First-principles data

Ru(0001) with no preadsorbed species, band of the C-H stretch of CH bonded to two C and Ru (the lower in wavenumber of 2 such; 2 modes per cell) at the reacting site after the step aniline → NHPh* + H* (aniline dissociates at a bond to H), 1.0 nm² cell by r2SCAN+rVV10 (remark: not checked against measurements; the product may have lower forms) → infrared intensity (per cell, field normal to the surface) 0.3 km/mol
SiO2/Si3N4, O atom (bonded to 2 Si at 1.67 to 1.68 Å and 1 Na at 2.56 Å; bonded to the added Na; 4.1 Å into the amorphous SiO2 from the interface) at interstitial Na (charge +1; 2.9 Å into the amorphous SiO2 from the interface) in a stack by HSE06 (remark: one small model of the interface) → intrinsic-atomic-orbital (IAO) charge of O (ground state) -0.93 e